Computed values

| compound | system | functional | remark | result |
|---|---|---|---|---|
| Zn_4/θ-TaN(0001) with 1 ML NH occupying the next N sites | lowest flat-lying form | PBEsol | an idealized termination | smallest Zn-Zn separation within the cluster 2.60 Å; shortest adsorbate–H(surface) distance 2.45 Å; net Bader charge of the cluster 0.06 e; net spin magnetization of the cluster by Hirshfeld partitioning 0.0 μ_B; cluster–support adhesion energy, E_adh (gas-phase cluster fixed in the adsorbed geometry as reference, positive for binding) 0.61 eV |
| a 4-atom Zn cluster on bare β-Mo2N(001) | lowest heaped or upright form | PBEsol | the heaped form may be barely stable, or a saddle | smallest Zn-Zn separation within the cluster 2.46 Å; shortest adsorbate–N(surface) distance 2.12 Å; net Bader charge of the cluster 0.08 e; net spin magnetization of the cluster by Hirshfeld partitioning 0.0 μ_B; cluster–support adhesion energy, E_adh (gas-phase cluster fixed in the adsorbed geometry as reference, positive for binding) 4.19 eV |